DFT results

## a-InGaZnO4 at a low density of 5.24 g/cm³, Ga atom (bonded to 4 O; 3.68 Å from the defect) at an O vacancy with one H 4.2 Å away (charge -1; as H on metal; the missing O was bonded to 2 In and 1 Zn; the metals nearest to the vacant site are In at 1.6 Å, In at 1.8 Å, Zn at 2.2 Å, Zn at 2.6 Å and In at 3.4 Å)
HSE06 on r²SCAN geometries results
remark: such values missed their lab check; a learned potential made the glass; metals trap two of the electrons, and in HSE06 such forms are almost never as stable as charge +1; the sign means little, as η is near 1
C_Q (e²qQ/h) of ⁷¹Ga: -7.8 MHz